Simulation summary

- Mg4Pt2Ag (space group R-3m), neutral Vac_Ag, relative to the pure elements, supercell of 28 atoms: TM (remark: doubtful: it includes the strain energy of another functional's geometry) formation energy 1.0 eV
- bromellite (beryllia): HSE06 calculated largest gap near E_F 9.627 eV, calculated E_gap (HOMO-LUMO) 9.627 eV [experiment: band gap 10.59 eV (wurtzite)]
- Ta2Mn3Ge (space group P6_3/mmc), neutral Vac_Ge, relative to the pure elements, supercell of 36 atoms: r2SCAN+rVV10 formation energy 4.1 eV
- Ir4MgCd2Si (space group Amm2): MACE-MPA-0 (machine-learned potential) (remark: doubtful: it relaxed to a cell whose proportions differ from the given one's by over 8%) V/N 16 A^3/atom
- lithium orthoniobate (Li3NbO4) (space group Pmn2_1): mBEEF (remark: doubtful: it includes the strain energy of another functional's geometry) formation energy from the elements -2.7 eV/atom
- Sn2Te2Se, P_Se in a sheet, 1 out of 7: r²SCAN (remark: doubtful) energy of substitution 0.8 eV
- Sc2Se3 (space group Fddd), (010) surface, 5.4 Å film: PBEsol surface energy per unit area 0.5 J m-2
- SrCaNI (space group R-3m), (11-20) surface, 9.6 Å film: MS0 ionization potential (IP) 3.3 eV
- Fe8Co (space group I4/mmm), (100)-oriented surface, thickness t = 8.4 Å: PBEsol+DMFT largest lasting magnetic moment of any d shell in the paramagnetic regime 2.735 Bohr magnetons, maximum equal-time d-shell moment 2.890 Bohr magnetons
- Sn4S3SeTe4 (space group P3m1), neutral Se_S (site 3 of 3), relative to the pure elements, supercell of 36 atoms: PET-OMat-S (machine-learned potential) (remark: doubtful: it includes the strain energy of another functional's geometry) formation energy -0.1 eV
- ordered ZnTe0.6Se0.4 (space group C2): PET-MAD-S 1.6 (machine-learned potential) incompressibility 51 GPa
- Mg3Y2Sc (space group P4/mmm), (110)-oriented surface, thickness t = 5.2 Å: r²SCAN average nearest-neighbor distance 3.107 angstrom, slab thickness d between the centres of the outermost atoms 3.226 angstrom, shortest interatomic contact 3.010 angstrom
- Co5BSi2 (space group I4/mcm), (101) surface, 7.7 Å film: r²SCAN vacuum work function 4.6 eV
- Cd2Hg2SiGeSe8 (space group C2): PBEsol formation energy from the elements -0.4 eV/atom
- HfRh2Ga (space group I4/mmm), Ni_Rh, 1 out of 16: PET-OMat-S (machine-learned potential) energy of substitution 1.0 eV
- ZrCoHg (space group P-62m): OFR2 (remark: doubtful) total magnetic moment per atom 0.1 μB per atom